First-principles data

- MnFeCo6Ga4 in I4/mmm, No. 139: BEEF-vdW (remark: doubtful: it includes the strain energy of another functional's geometry) energy of formation -0.19 eV per atom
- Ta3FePd in Cmme, No. 67: MACE-MPA-0 (machine-learned potential) bulk modulus 206 GPa
- BaAgTeF in P4/nmm, on the lattice of EuAgTeF: WC theoretical smallest direct gap 1.588 eV
- TlSnSbBr6 in P312: PET-OMAD-S (machine-learned potential) volume 36.7 Å³ per atom